Computed values

Formula & Space group & Case & Functional & Result \\
\hline
thorium titanate (ThTi$_{2}$O$_{6}$) & C2/c & - & DFT (PBEsol) & lowest optical phonon at the zone centre (negative if imaginary) 81.51 cm⁻¹; mean electronic relative permittivity 5.775; long-wavelength refractive index (mean over directions) 2.403 \\
WZ indium phosphide & - & strained +2.25% in shear between [11$\bar{2}$0] and [1$\bar{1}$00] & Vashishta (force field) & lowest optical phonon at the zone centre (negative if imaginary) 71.69 cm⁻¹ \\